Computed values

At the DFT (PBEsol) level, KRb2CsH4 (P4/mmm) (remark: doubtful: the cell and its end members may not have kept one structure) shows an E_mix (ref. Rb3KH4 and Cs3KH4, both Pm-3m) of 7.802 meV per atom.